Simulation summary

Crystal  System  Theory  Remark  +1/0 trap level above the valence band edge of amorphous InGaZn4O7 [eV]
an O vacancy with added 2 H near the interface of amorphous HfO2 on amorphous InGaZn4O7  1.0 Å into the amorphous HfO2 from interface 1  r2SCAN  one site in one model; a metastable level in HSE06; the same calculation in HSE06 missed its lab check  0.41